DFT results

We ran RPBE-D3//r2SCAN+rVV10 on C2H6 adsorbed on bare rutile-phase TiO2(110) (coverage 0.87 per nm², intact) (remark: depends on the slab's thickness) and found that its adsorption energy (negative if bound) is -0.43 eV.
When AlMe2Cl adsorbed on bare β-Si3N4(0001) (coverage 0.67 per nm², intact) is calculated with RPA@PBEsol//r2SCAN+rVV10 (remark: not checked against measurements; counts from the monomer, though the vapour can be largely dimers; the surface is metastable, as it has a lower form; at best metastable, as a reacted form is lower in r2SCAN+rVV10), the adsorption energy (negative if bound) is -3.87 eV.
We ran rev-vdW-DF2//r2SCAN+rVV10 on H2S adsorbed on OH-terminated Si(111), with one OH on each top Si atom (coverage 0.87 per nm², intact) (remark: not checked against measurements; an idealized termination) and found that its adsorption energy (negative if bound) is -0.44 eV.
We ran CCSD(T)-corrected RPA+rSE//r2SCAN+rVV10 on RuCp2 adsorbed on α-cristobalite SiO2(101) with 4.9 single silanols per nm² (coverage 0.61 per nm², intact) (remark: not checked against measurements; the cluster correction is less sure than usual) and found that its adsorption energy (negative if bound) is -0.68 eV.